Simulation summary

| formula | symmetry | case | theory | result |
|---|---|---|---|---|
| ZnTi$_{6}$N$_{4}$(1 3 0) slab | Cmcm | terminated by a half-occupied layer of Zn over 3 Ti | r2SCAN | outer atoms move out from slab middle (Zn) 0.14 Å |
| Ba3In2P4 | C2/c | (110) surface, ending in InP over Ba | r2SCAN+rVV10 | outer atoms move out from slab middle (In) -0.44 Å; outer atoms move out from slab middle (P) 0.16 Å |
| Ba$_{2}$GeO$_{4}$(0 0 1) slab | P2$_{1}$/c | terminated by Ba over O | r2SCAN | outer atoms move out from slab middle (Ba) -0.17 Å |
| Nb$_{5}$Mn$_{3}$(1 1 0) slab | P4/mmm | terminated by Nb$_{5}$Mn$_{3}$ over Nb$_{5}$Mn$_{3}$ | r2SCAN | outer atoms move out from slab middle (Nb) -0.01 Å; outer atoms move out from slab middle (Mn) -0.23 Å |
| luzonite-type Ga$_{0.75}$Al$_{0.25}$As(1 0 0) slab | - | terminated by a half-occupied layer of Ga over 2 As | r2SCAN | outer atoms move out from slab middle (Ga) -1.17 Å |
| ordered In$_{0.2}$Al$_{0.8}$Sb(1 1 0) slab | Imm2 | terminated by a half-occupied layer of In over Sb | r2SCAN+rVV10 | outer atoms move out from slab middle (In) -0.83 Å |
| GeAsSe(0 0 1) slab | Pnna | terminated by 2 Se over 2 As | r2SCAN+rVV10 | outer atoms move out from slab middle (Se) 0.03 Å |
| TiSn$_{2}$O$_{6}$(1 1 0) slab | P4$_{2}$/mnm | terminated by 3 O over Ti$_{2}$Sn$_{4}$O$_{6}$ | r2SCAN | outer atoms move out from slab middle (O) 0.02 Å |
| Zr$_{5}$Sn$_{2}$C$_{3}$(01$\bar{1}$2) slab | R$\bar{3}$m | terminated by Sn over Zr, Zr, C and ZrC | r2SCAN | outer atoms move out from slab middle (Sn) 0.02 Å |
| ScAu$_{2}$(0 0 1) slab | I4/mmm | terminated by Au over Sc | r2SCAN | outer atoms move out from slab middle (Au) 0.00 Å |
| Ca$_{2}$V$_{3}$O$_{8}$(1 0 0) slab | C2/m | terminated by Ca over 4 O | r2SCAN+U | outer atoms move out from slab middle (Ca) -0.45 Å |
| Ca$_{3}$Ti$_{2}$O$_{7}$(1 0 0) slab | I4/mmm | terminated by Ca$_{3}$Ti$_{2}$O$_{7}$ over Ca$_{3}$Ti$_{2}$O$_{7}$ | r2SCAN | outer atoms move out from slab middle (Ti) -0.10 Å |
| K$_{3}$DyAs$_{2}$S$_{8}$(0 1 0) slab | C2/c | terminated by a half-occupied layer of K over KS$_{2}$ | r2SCAN+rVV10 | outer atoms move out from slab middle (K) -0.58 Å |
| Hf$_{2}$Al$_{4}$C$_{5}$(01$\bar{1}$5) slab | R$\bar{3}$m | terminated by Al over 2 C | r2SCAN | outer atoms move out from slab middle (Al) -0.22 Å |
| Sc$_{2}$CoAl$_{4}$Ge$_{2}$(0 0 1) slab | I4/mmm | terminated by Sc over Ge | r2SCAN | outer atoms move out from slab middle (Sc) -0.15 Å |
| Pb$_{2}$(SO$_{4}$)F$_{2}$(3 1 $\bar{1}$) slab | C2/c | terminated by O (out of PbOF) over PbF (out of PbOF) and S | r2SCAN | outer atoms move out from slab middle (O) -0.35 Å |
| CaZrSiO$_{5}$(1 1 0) slab | C2/c | terminated by O over CaSiO, O and O | r2SCAN | outer atoms move out from slab middle (O) -0.17 Å |
| Nd$_{2}$Ni$_{2}$Al(0 1 1) slab | Immm | terminated by Nd over Ni | r2SCAN | outer atoms move out from slab middle (Nd) 0.12 Å |
| Cd(NH3)2B6O10N2H6 | Fdd2 | (100) surface, ending in O (out of CdN2O2) over B (out of NH3BO), O, B, half a plane of H, half a plane of O, half a plane of H, NH3O (out of NH3BO), HB, CdN2O (out of CdN2O2) and HB | r2SCAN+rVV10 | outer atoms move out from slab middle (O) -0.18 Å |
| Tm$_{3}$Al$_{2}$(1 0 0) slab | P4$_{2}$/mnm | terminated by a half-occupied layer of Tm over 2 Al | r2SCAN | outer atoms move out from slab middle (Tm) -0.26 Å |
| SrV$_{3}$O$_{7}$(1 0 1) slab | Pmmn | terminated by O (out of VO) over 2 O, Sr, V (out of VO) and 2 O | r2SCAN+U | outer atoms move out from slab middle (O) -0.33 Å |
| rock-salt BaO(1 1 0) slab | - | terminated by BaO over BaO | r2SCAN | outer atoms move out from slab middle (Ba) -0.03 Å; outer atoms move out from slab middle (O) -0.30 Å |
| NaCl-type HoSe(1 1 0) slab | - | terminated by a half-occupied layer of HoSe over HoSe | r2SCAN | outer atoms move out from slab middle (Ho) -0.39 Å; outer atoms move out from slab middle (Se) 0.16 Å |
| YIrSi$_{2}$(1 0 3) slab | Immm | terminated by YSi$_{2}$ over 2 Si | r2SCAN | outer atoms move out from slab middle (Y) -0.11 Å; outer atoms move out from slab middle (Si) -0.17 Å |